Computed values

## (101) surface of α-cristobalite SiO2 bearing 2.4 trimethylsiloxy and 2.4 OH groups per nm², etch step (*O)Si(CH3)3 + HF(g) + NH3(g) → (*O)SiF(CH3)2 + CH4(g) + NH3(g) (HF replacing CH3, with NH3 as the proton's relay), cell area 1.63 nm²
ωB97M-V//r²SCAN+rVV10 results
remark: r2SCAN+rVV10 missed its lab check on barriers; a higher saddle may lie on the way
energy barrier from the adsorbed state: 2.17 eV
ETS relative to the separated reactants: 0.82 eV
reverse barrier height referenced to the adsorbed products: 3.23 eV